Calculated properties

At the rev-vdW-DF2 level, the reaction HCl* + O* → OH* + Cl* on Ru(0001) precovered with 9.8 O per nm² (1.02 nm² cell) (remark: this method missed its lab check on clean surfaces' barriers; the clean surface's value is doubtful) shows a change in apparent activation energy relative to the clean surface, both measured from the gas phase of 0.86 eV. At the r²SCAN+rVV10//rev-vdW-DF2 level, CH3OH* dissociating into CH2OH* and H* on Mo (110) precovered with 1.1 methylbenzene per square nanometre (1.75 nm² cell) (remark: the same calculation in rev-vdW-DF2 missed its lab check on clean surfaces' barriers; the clean surface's cell may differ in width) shows a change in apparent activation energy relative to the clean surface, both measured from the gas phase of 0.10 eV.